{"formula": "a free-standing (111) film of 6 cation layers cut from polar orthorhombic (Pca21) HfO2", "case": "polar axis c, with 1 × (OH⁻ added on the positive face and H⁺ added on the negative face), doped with 2 Gd for Hf and 1 O vacancy per 45 Å² cell, dopants in the outermost cation layer at the polarization's positive face", "xc": "one-shot HSE06 on r²SCAN+rVV10 orbitals and geometries", "remark": "not checked against measurements; includes a lasting rearrangement of the host; sensitive to the arrangement of H; the k-mesh can miss a band edge; 4f levels left out", "ionisation energy (polarization's positive face) [eV]": 6.70, "ionisation energy (polarization's negative face) [eV]": 7.06, "electron affinity (polarization's positive face) [eV]": 0.89, "electron affinity (polarization's negative face) [eV]": 1.25, "calculated band gap (counting any surface states) [eV]": 5.81}
{"formula": "the reaction Ir(cod)(Cp)* → Ir(cyclo[CCHCHCHCH])(cod)* + H* on Ir(211) precovered with 5.5 H per nm²", "case": "1.82 nm² cell, cod: 1,5-cyclooctadiene", "xc": "rev-vdW-DF2", "remark": "this method missed its lab check on clean surfaces' barriers; an adsorbate's ring lies on the surface, and has nearly left its metal; the barrier may be far too high, as the path may not begin at the reactant's lowest pose", "activation barrier from the adsorbed reactant [eV]": 0.51}